We ran hybrid DFT (HSE06) on a defect pair of zirconium at the silicon position and the oxygen self-interstitial in α-quartz silicon(IV) oxide (charge +2, spin 1, about C1 symmetry, nucleus: O with 2 Si at 1.62 Å, 2.85 Å from the atom with the most spin) and found that its principal ¹⁷O hyperfine value (smallest in size) is -1.04 MHz, its principal ¹⁷O hyperfine value (middle in size) is -1.09 MHz, its principal ¹⁷O hyperfine value (largest in size) is -4.36 MHz and its core-polarization part of the isotropic ¹⁷O hyperfine coupling is 0.63 MHz. When a defect pair of silicon at the aluminum position and the oxygen vacancy in alpha-aluminum(III) oxide (charge 0, spin 1/2, about C1 symmetry, nucleus: O with 1 Si at 1.78 Å and 3 Al at 1.86 to 2.03 Å, 1.78 Å from the atom with the most spin) is calculated with hybrid DFT (HSE06) (remark: this charge is never the stable one), the principal ¹⁷O hyperfine value (smallest in size) is -33.7 MHz, the principal ¹⁷O hyperfine value (middle in size) is -33.9 MHz, the principal ¹⁷O hyperfine value (largest in size) is -46.8 MHz and the core-polarization part of the isotropic ¹⁷O hyperfine coupling is 2.64 MHz. When a defect pair of tin at the gallium position and the gallium vacancy in indium gallium zinc oxide (InGaZnO4) in P2/m (Ga and Zn ordered in rows, charge -1, spin 1/2, about C1 symmetry, nucleus: O with 1 Ga at 1.88 Å and 1 Zn at 1.99 Å, with the most spin) is calculated with hybrid DFT (HSE06) (remark: this charge is never the stable one), the principal ¹⁷O hyperfine value (smallest in size) is 76.2 MHz, the principal ¹⁷O hyperfine value (middle in size) is 77.4 MHz, the principal ¹⁷O hyperfine value (largest in size) is -292 MHz and the core-polarization part of the isotropic ¹⁷O hyperfine coupling is 106 MHz. When the zirconium self-interstitial in monoclinic zirconium(IV) oxide in P21/c (charge +1, spin 1/2, about C1 symmetry, nucleus: O with 4 Zr at 2.13 to 2.28 Å, 3.41 Å from the atom with the most spin) is calculated with hybrid DFT (HSE06), the principal ¹⁷O hyperfine value (smallest in size) is -5.52 MHz, the principal ¹⁷O hyperfine value (middle in size) is -5.80 MHz, the principal ¹⁷O hyperfine value (largest in size) is -13.5 MHz and the core-polarization part of the isotropic ¹⁷O hyperfine coupling is 1.47 MHz. When a silicon antisite on the hafnium site in hafnon (hafnium(IV) silicate) (charge -1, spin 1/2, about C1 symmetry, nucleus: O with 2 Si at 1.67 to 1.78 Å and 1 Hf at 2.22 Å, 1.78 Å from the atom with the most spin) is calculated with hybrid DFT (HSE06), the principal ¹⁷O hyperfine value (smallest in size) is -13.8 MHz, the principal ¹⁷O hyperfine value (middle in size) is -13.9 MHz, the principal ¹⁷O hyperfine value (largest in size) is -31.9 MHz and the core-polarization part of the isotropic ¹⁷O hyperfine coupling is 4.29 MHz. When a defect pair of titanium at the hafnium position and the oxygen vacancy in monoclinic hafnium(IV) oxide (charge -2, spin 1, on the O site with 4 Hf at a mean 2.20 Å, about C1 symmetry, nucleus: O with 2 Hf at 1.98 to 2.04 Å and 1 Ti at 2.17 Å, 2.17 Å from the atom with the most spin) is calculated with hybrid DFT (HSE06), the principal ¹⁷O hyperfine value (smallest in size) is 1.28 MHz, the principal ¹⁷O hyperfine value (middle in size) is 2.98 MHz, the principal ¹⁷O hyperfine value (largest in size) is 3.49 MHz and the core-polarization part of the isotropic ¹⁷O hyperfine coupling is 0.12 MHz. We ran hybrid DFT (HSE06) on the titanium vacancy in rutile titanium(IV) oxide (charge 0, spin 1, about C1 symmetry, nucleus: O with 2 Ti at 1.80 Å, 2.49 Å from the atom with the most spin) (remark: the state is in doubt) and found that its principal ¹⁷O hyperfine value (smallest in size) is 0.36 MHz, its principal ¹⁷O hyperfine value (middle in size) is 0.93 MHz, its principal ¹⁷O hyperfine value (largest in size) is -3.33 MHz and its core-polarization part of the isotropic ¹⁷O hyperfine coupling is 0.92 MHz. We ran hybrid DFT (HSE06) on copper at the gallium position in beta-gallium sesquioxide in C2/m (charge +1, spin 3/2, on the Ga site with 6 O at a mean 2.00 Å, about Cs symmetry, nucleus: O with 3 Ga at 1.86 to 2.08 Å and 1 Cu at 2.03 Å, 2.03 Å from the atom with the most spin, mean of 2 alike) and found that its principal ¹⁷O hyperfine value (smallest in size) is -7.97 MHz, its principal ¹⁷O hyperfine value (middle in size) is -8.03 MHz, its principal ¹⁷O hyperfine value (largest in size) is -31.3 MHz and its core-polarization part of the isotropic ¹⁷O hyperfine coupling is 6.12 MHz.